{"compound": "bulkward diffusion of O at tetragonal-phase MoSi2(110) (Mo/Si termination)", "system": "weakest-bound atom of a 5.6 atoms/nm² O adlayer (3 per supercell), from its preferred adsorption site to its preferred subsurface site in the top 2.15 Å, others still adsorbed", "method": "r2SCAN+rVV10 + harmonic transition-state theory on rescaled rev-vdW-DF2 geometries and vibrations", "remark": "not checked against measurements; the saddle leads to a state with another adatom moved", "log₁₀[k(200 °C)/s⁻¹]": -9.4, "log₁₀[k(300 °C)/s⁻¹]": -5.5, "log₁₀[k(400 °C)/s⁻¹]": -2.7}